sodium dimolybdate (Cmce); r2SCAN; modulus of rigidity 27 GPa; elastic modulus 68 GPa
H2 K1 O3 P1 S1 (Cm); r2SCAN; modulus of rigidity 15 GPa; elastic modulus 37 GPa
Ba1 K1 P1 S4 (Pnma); r2SCAN; modulus of rigidity 9 GPa; elastic modulus 23 GPa
ordered CdGeSb1.5P0.5 (C2); r²SCAN+rVV10; modulus of rigidity 26 GPa; elastic modulus 67 GPa
anti-Ruddlesden–Popper Ca4Bi2O; r²SCAN+rVV10; modulus of rigidity 35 GPa; elastic modulus 85 GPa
Zr3GaO (Cmcm); r2SCAN; modulus of rigidity 78 GPa; elastic modulus 199 GPa
B1 Fe1 Si1 (C2/m); r2SCAN; modulus of rigidity 156 GPa; elastic modulus 376 GPa
Ba3 O1 Sb2 (Pbam); r2SCAN; modulus of rigidity 20 GPa; elastic modulus 51 GPa
B1 Hf5 N4 (I4/m); r2SCAN; modulus of rigidity 181 GPa; elastic modulus 440 GPa
hR24-tungsten triboride (R-3m); r2SCAN; modulus of rigidity 254 GPa; elastic modulus 595 GPa
magnesium germanium nitride (I-42d); r2SCAN; modulus of rigidity 87 GPa; elastic modulus 222 GPa
Ag1 Cu1 I2 (I-42d); r2SCAN; modulus of rigidity 9 GPa; elastic modulus 25 GPa